Calculated properties

Q: What does DD-RSH-CAM give for Sb substituting for S in BeCd3S4 [P-43m] (1 in 16)?
A: The total spin magnetic moment of the cell is 1 μ_B and the maximum local spin moment is 0.224 μ_B.

Q: What does HSE06 give for neutral interstitial O in tetragonal Ni₂PtRh₅ [I4/mmm] (simulation box of 32 atoms)?
A: The total spin magnetic moment of the cell is 18 μ_B and the maximum local spin moment is 1.470 μ_B.

Q: What does HSE06 give for an Os atom occupying a Fe lattice site in trigonal Fe₂RuBa₃O₉ [P3̄m1] (1-in-4 replacement) (remark: doubtful)?
A: The total spin magnetic moment of the cell is 18 μ_B and the maximum local spin moment is 4.210 μ_B.

Task: estimate the r²SCAN result for a Pb atom occupying an In lattice site (site 1 of 3) in rhombohedral In₇Te₁₀ [R32] (1-in-14 replacement).
Answer: total spin magnetic moment of the cell 1 μ_B and maximum local spin moment 0.103 μ_B

Task: estimate the PBEsol result for neutral antisite Mn on the Cu sublattice in tetragonal CuRh₉Mn₂ [P4/mmm] (simulation box of 48 atoms) (remark: doubtful).
Answer: total spin magnetic moment of the cell 17.57 μ_B

Task: estimate the LDA result for a Ge atom occupying a P lattice site (site 1 of 2) in triclinic MgSb₂P₂O₁₀ [P1] (1-in-6 replacement).
Answer: total spin magnetic moment of the cell 1 μ_B and maximum local spin moment 0.410 μ_B

Task: estimate the r²SCAN-L result for P substituting for O in wurtzite BeO [P63mc] (6.25% P).
Answer: total spin magnetic moment of the cell 1 μ_B and maximum local spin moment 0.347 μ_B

Task: estimate the LDA result for N substituting for O in Na3POS3 [Cmc21] (1 in 4).
Answer: total spin magnetic moment of the cell 1 μ_B and maximum local spin moment 0.652 μ_B